{"formula": "two-layer ThTe₂Br₂", "xc": "r2SCAN+rVV10", "remark": "this method failed a lab check: work of separation", "interfacial work of separation [J/m2]": 0.231}
{"formula": "Pnma PdSi (111)/Fm3̄m TaN (100) junction", "xc": "r2SCAN+rVV10", "separation work [J/m2]": 2.05, "minimum interfacial distance [Å]": 2.57, "CPD [eV]": 1.77}